With HSE06+D3(BJ), we obtain for Sn2TeS6 (space group P-31m) a compression modulus of 40 GPa.
Calculations on Al6BAs7 (space group R3m, No. 160) with DFT (PBEsol) yield a compression modulus of 76 GPa.
With MACE-MPA-0 (machine-learned potential), we obtain for SrYZn (space group P4/nmm, No. 129) a compression modulus of 27 GPa.
With r2SCAN meta-GGA, we obtain for CuSiSbS (space group R3m, No. 160) a compression modulus of 70 GPa.
With DFT-LDA, we obtain for MgHf3N (space group Pm-3m, No. 221) a compression modulus of 157 GPa.
With DFT (PBEsol), we obtain for Ag2InSn3 (space group Fmm2, No. 42) a compression modulus of 68 GPa.
With DFT (PBEsol), we obtain for In4GaAlP2As4 (space group P1, No. 1) a compression modulus of 63 GPa.
With SevenNet-0 (machine-learned potential), we obtain for La2Pt2Zn (space group Immm, No. 71) (remark: doubtful: it relaxed to a cell whose proportions differ from the given one's by over 8%) a compression modulus of 86 GPa.